First-principles data

At the Boltzmann equation in the hybrid HSE06 level, Sc<sub>2</sub>O<sub>2</sub>Te (P2<sub>1</sub>/m, No. 11) (temperature: 300) shows a mean lattice thermal conductivity at 300 K by the Boltzmann equation in HSE06 of 6.48 W/(m K), a lattice thermal conductivity in HSE06 at 300 K in the worst direction of 4.22 W/(m K), a ratio of the lattice thermal conductivity in HSE06 at 300 K in the best direction to that in the worst of 2, a mean width of the phonons, as a share of their frequency, in HSE06 at 300 K of 1.7 % and a share of the lattice thermal conductivity that is tunnelling between modes at 300 K by the Boltzmann equation in HSE06 of 3.91 %.

At the r2SCAN level, FeNi<sub>2</sub> (Immm, No. 71) shows an energy of formation of -0.08 eV per atom.

At the r2SCANh level, Ba9Cd4Sb8Te (Pbam) shows a net moment of 0.00 μB per atom.

According to HSEsol, Ca3Ti2O7 (Cmc21) has an electronic permittivity of 4.46, a lowest optical vibration at Γ of 115 cm⁻¹, a highest vibration at Γ, with the longitudinal shift of 841 cm⁻¹ and a mean frequency of the polar vibrations of 159 cm⁻¹.